Calculated properties

SnHg2Cu4GeS8 (space group Amm2)
functional: r2SCAN+D3(BJ)
remark: doubtful: it includes the strain energy of another functional's geometry
energy of mixing from Cu2HgSnS4 and Cu2HgGeS4 in the I-42m structure: 4.682 meV/atom